Calculated properties

DFT-PBE run on zinc metasilicate [R32], +1% isotropic strain within the (0001) plane finished: electron effective mass = 0.30 mₑ
DFT-PBEsol run on Sr2HfTiO6 [P4/mmm], +2% uniaxial strain along [100] finished: electron effective mass = 0.61 mₑ
WC run on rock-salt SrS [Fm-3m], +3% uniaxial strain along [001], other dimensions held (remark: doubtful) finished: electron effective mass = 0.40 mₑ
r2SCAN+D3(BJ) run on In₈S₃Se₄Te [P3m1] finished: electron effective mass = 0.14 mₑ
DFT (LDA) run on Sc4Se3Te3 [P2/m] (remark: doubtful: the gap is so narrow that the bands may be inverted) finished: electron effective mass = 0.37 mₑ
PBE+D3(BJ) run on SeTeW [P6̄m2], +0.75% isotropic strain within the (0001) plane finished: electron effective mass = 0.45 mₑ
rev-vdW-DF2 run on FH₃Na₄ [Pm3̄m] finished: electron effective mass = 0.42 mₑ
DFT-PBE run on GeO₈Si₃ [C2/m] finished: electron effective mass = 0.43 mₑ